Simulation summary

| crystal | symmetry | system | functional | remark | result |
|---|---|---|---|---|---|
| uncoated θ-TaN(0001) whose outermost layer is Ta | - | ordered monolayer of the carboxylic acid C19H38O2 (R-COOH → RCOO* + ½ H2, R = octadecyl), Γ = 4.48 molecules nm⁻², 1/cell | BEEF-vdW on rev-vdW-DF2 geometries | this kind of calculation missed its lab check; such changes were mostly too negative; a carboxylate has bent over, and binds through its carbon too | Φ$_{coated}$ − Φ$_{uncoated}$ -2.27 eV |
| amorphous silicon nitride with excess silicon and 13 at.% incorporated H (SiN:H, simulated as Si$_{52}$N$_{56}$H$_{16}$) | - | reaction Si-H + HCl → Si-Cl + H2 of one molecule with one Si-H bond, r(Si–H) = 1.48 Å, one bond selected for low E$_{TS}$, attacked Si CN = 1 (H) + 3 (N), leaving H CN = 1 (Si) | rev-vdW-DF2 on r2SCAN+rVV10 geometries | not checked against measurements; the glass is a bond-switching model | encounter complex energy relative to the infinitely separated molecule and glass -0.34 eV |
| fluorinated rutile SnO2(110), with 9.3 F per nm² | - | reaction Sn* + 4 F* + 2 THF(g) → Sn vacancy + SnF4(THF)2(g) at a top Sn atom (originally bonded to 5 O and 1 F), 1.29 nm² cell | HSE06-D3(BJ)//r2SCAN+rVV10 | not checked against measurements; sensitive to the slab's thickness | energy change of the overall reaction per etched atom 3.88 eV |
| wurtzite GaN | - | $\mathrm{Sc_{Ga}}$-$\mathrm{Mn_{Ga}}$ complex, charge +1, spin 3/2, about Cs symmetry, nucleus: Ga with 4 N at 1.93 to 2.01 Å, 3.15 Å from the atom with the most spin, mean of 2 alike | HSE06 | the isotropic part lacks core polarization | smallest-magnitude principal value of the ⁶⁹Ga hyperfine tensor 19.5 MHz; gallium-69 hyperfine parameter along the principal axis of second-strongest coupling 19.5 MHz; ⁶⁹Ga A-tensor eigenvalue of largest magnitude 23.2 MHz |
| (111) BaF$_{2}$ surface | - | reaction Ba* + 2 F* + PMe3(g) → Ba vacancy + BaF2(PMe3)(g) at a top Ba atom (originally bonded to 7 F), lateral cell area of 1.48 nm² | RPBE//r2SCAN+rVV10 | not checked against measurements | energy change of the overall reaction per etched atom 3.96 eV |
| cubic O$_{3}$Sc$_{2}$ | Ia$\bar{3}$ | point defect $\mathrm{Vac_{Sc}}$, Sc site, CN = 6 (O), d$_{avg}$ = 2.12 Å, M = 1 μB (q = 0), 0 μB (q = -1) | HSE06 | one charge is never the lowest (negative U) | ΔQ (0/-1) 2.19 amu^½ Å; ΔR$_{max}$ between charge states 0 and -1 0.13 Å |
| Br segregant at the Σ3 (112)[1$\bar{1}$0] STGB in bcc Mo | - | 1 solute atom per 0.73 nm² | PBEsol | the same calculation in r2SCAN missed its lab check | energy change on moving the solute from a substitutional site in bulk Mo to the most stable segregation site -0.40 eV |
| amorphous In-Zn oxide (In:Zn = 2:1) | - | O atom (bonded to 3 In and 1 Zn; 3.81 Å from the defect) at interstitial H (charge -1; as H on metal; nearest metals Zn at 1.8 Å, In at 1.9 Å, Zn at 2.3 Å, Zn at 2.9 Å and In at 3.5 Å) | HSE06 on r2SCAN geometries | such values missed their lab check; a learned potential made the glass; usually not the lowest form at this charge; the sign means little, as η is near 1 | oxygen-17 quadrupolar coupling C_Q 3.09 MHz |
| GaF3(01-12) at its sixfold site | - | reaction Ga(NMe2)* + F* + Ga(NMe2)3(g) → Ga(NMe2)2* + GaF(NMe2)2(g) at a top Ga atom (originally bonded to 6 F), 2.01 nm² cell | r2SCAN+rVV10 | not checked against measurements; a state may be metastable | reaction energy of ligand uptake -0.33 eV |
| AsGa | F$\bar{4}$3m | C_Ga substitutional defect in the Ga core of a pure-edge Lomer dislocation, Burgers vector 1/2⟨110⟩, line along ⟨110⟩, glide plane (001), core structure: 5/7 ring, one defect per 16.0 Å of line | r2SCAN | not checked against measurements; the crystal between the cell's cores is strongly sheared | charge transition level ε(+1/0) in the bulk, relative to the VBM 0.85 eV |
| bare Ge(111), with adatoms and rest atoms (2×2) | - | etch step CH2F2(g) → CH2F (on 1 Ge) + F (on 1 Ge) (CH2F2 breaking its C-F bond), periodic slab with a lateral area of 1.66 nm² | transition-state theory on HSE06-D3(BJ)//r2SCAN+rVV10 | not checked against measurements | log10 of the reaction rate per free site in s⁻¹ from the gas phase at 1 Torr and 25 °C -18.4; log10 of the reaction rate per free site in s⁻¹ from the gas phase at 1 Torr and 250 °C -9.8; log10 of the reaction rate per free site in s⁻¹ from the gas phase at 1 Torr and 600 °C -4.9; log₁₀ of the surface reaction rate constant k (s⁻¹) from the adsorbed state at 25 °C -12.0; log₁₀ of the surface reaction rate constant k (s⁻¹) from the adsorbed state at 250 °C -2.1; log₁₀ of the surface reaction rate constant k (s⁻¹) from the adsorbed state at 600 °C 3.2 |
| MgZnO2 (Pmc21) with Nb on 12.5% of the Mg sites (2.6×10²¹ cm⁻³) | - | ordered alloy, periodic array of neutral dopants, at the undoped r2SCAN lattice, no spin-orbit coupling | LAK on r2SCAN geometries | not checked against measurements | electron Fermi energy (E$_{F}$ − E$_{c}$) with the donors replaced by host atoms and their electrons compensated by jellium 1.561 eV |
| bixbyite In$_{2}$O$_{3}$ | - | $\mathrm{Vac_{In}}$-$\mathrm{Sc_{In}}$ complex, at the lowest point of the migration energy curve | HSE06 | a rival form or path lies close; not checked against measurements | minimum principal component of the elastic dipole tensor, charge state -3, Fermi level at the valence band maximum (positive for expansion) 4.9 eV; elastic dipole tensor, middle principal component, q = -3, E$_{F}$ at VBM, positive if the defect expands the lattice 6.5 eV; largest elastic dipole eigenvalue at charge -3, Fermi energy at the valence-band maximum (positive if the lattice expands) 11.5 eV |
| α-quartz O$_{2}$Si | - | point defect $\mathrm{Ag_{Si}}$, charge +1, spin 1, about C1 symmetry, nucleus: O with 1 Si at 1.70 Å and 1 Ag at 2.23 Å, with the most spin | DD-PBE0 on HSE06 geometries | a lower, rearranged state exists; may be spin-contaminated | a$_{iso}$(¹⁷O) -37.8 MHz; anisotropic ¹⁷O hyperfine coupling constant b (A∥ = a + 2b) -68.2 MHz; quadrupolar coupling constant χ of oxygen-17 -15.1 MHz; Voronoi atomic spin population ρ 0.960 electrons |
| a 6-atom Co cluster on bare RuAl(110) | - | lowest form found, unreacted with the surface | PBEsol | the same calculation in r2SCAN+rVV10 missed its lab check | per-atom dissociation energy of the supported cluster into isolated adatoms 0.36 eV; energy to remove one atom from the cluster as an isolated adatom 0.55 eV; formation energy per metal atom (reference: bulk metal) 0.74 eV; cohesive energy per atom of the adsorbed cluster, including its bonding to the surface, vs. free atoms (positive = bound) 5.08 eV; energy cost of dividing into two surface-bound clusters with 3 and 3 atoms 1.37 eV |
| (01$\bar{1}$2) InF$_{3}$ surface | - | reaction In* + 3 F* + 2 H2O(g) → In vacancy + InF(OH)2(g) + 2 HF(g) at a top In atom (originally bonded to 6 F), lateral cell area of 1.17 nm² | ωB97M-V//r2SCAN+rVV10 | r2SCAN+rVV10 missed its lab check on which materials etch | energy change of the overall reaction per etched atom 5.39 eV |
| rhombohedral perovskite AlLaO$_{3}$ | - | interstitial Si diffusion, path: the lowest for long-range travel, charge 0 | HSE06 | rough, as the host's stress is far from linear; depends on the cell's size; a rival form or path lies close; not checked against measurements | minimum eigenvalue of ΔP$_{ij}$ = P$_{ij}$(saddle) − ⟨P$_{ij}$(ground state)⟩, averaged over orientations, P being the elastic dipole tensor (positive for expansion) 1.1 eV; intermediate principal component of the activation elastic dipole, saddle point minus orientation-averaged ground state (positive if it expands the crystal) 10.5 eV; maximum eigenvalue of the elastic dipole difference P$_{saddle}$ − ⟨P$_{gs}$⟩, with ⟨ ⟩ the average over orientations (positive = expansive) 39.1 eV |
| gaseous Si(SiH3)Cl | - | name: chloro(silyl)silicon | G0W0@ωB97X-D3(BJ)//ωB97X-D3(BJ) | - | ionization energy of occupied level 7, counted from the highest, degenerate levels grouped 18.3 eV |
| wurtzite ZnO with Y on 12.5% of the cation sites and compensating vacancies on 6.25% of the cation sites | - | stress-free, one quasi-random Zn39Y6O48 cell | PBEsol | the same calculation in HSE06 missed its lab check | computed bandgap (counting any defect levels) 0.8 eV |
| Al(C$_{2}$H$_{5}$) adsorbed on the Al/Cu-terminated (001) surface of η2-CuAl, indexed with b < c < a | - | - | optB88-vdW//rev-vdW-DF2 | the same calculation in rev-vdW-DF2 missed its lab check | E$_{f}$ [reference phases: Al(s), CH$_{4}$(g), H$_{2}$(g)] 0.80 eV |
| amorphous Ga-Zn oxide (Ga:Zn = 2:1) | - | O atom (bonded to 2 Ga and 1 Zn; 1.80 Å from the defect) at interstitial H (charge +1; as a hydroxyl; nearest metals Ga at 2.4 Å, Zn at 2.5 Å, Ga at 2.6 Å, Ga at 3.0 Å and Ga at 3.1 Å) | r2SCAN | not checked against measurements; a learned potential made the glass; without the cell's charged background, about 0.2 eV higher per unit of positive charge; with the core hole its sign may differ | initial-state O 1s binding energy relative to the average for oxygen in the defect-free film 0.38 eV; initial-state O 1s core-level shift (CLS) from the same atom's binding energy in the pristine structure 0.62 eV |
| regular Ge-Ge bond near the GeO$_{2}$/Ge(001) interface with 2 F atoms added | - | 1.1 angstroms inside the germanium from interface 1 | HSE06 | one site in one model | total spin magnetization in charge state 0 0.00 μB |
| 2H-S$_{2}$W | P6$_{3}$/mmc | point defect $\mathrm{C_{S}}$, total spin moment of 0 μB in the 0 charge state and 1 μB in the -1 charge state | r2SCAN | such energies were too low in their lab check | vertical transition energy for radiative electron capture, initial charge state 0 0.68 eV; vertical photoionisation energy for electron release from charge state -1 0.80 eV; vertical PL energy, valence band hole captured by the defect at q = -1 0.28 eV; vertical absorption energy for exciting a valence band electron to the defect at charge 0 0.41 eV |
| isolated Al adatom at an Mg-alloyed A-type step edge on Al(111) (Mg in alternate edge sites) | - | - | transition-state theory on r2SCAN+rVV10 | this method missed its lab check on barriers; the adatom is metastable, as it's lower once it enters or rearranges the surface; the added element's arrangement is assumed; the prefactor is assumed, and may be tenfold off; only a scale, as the barrier is under 3 kT | per-path rate constant for interlayer exchange down the step at 250 °C 3.8e+11 s⁻¹; per-path rate constant for interlayer exchange down the step at 400 °C 6.4e+11 s⁻¹ |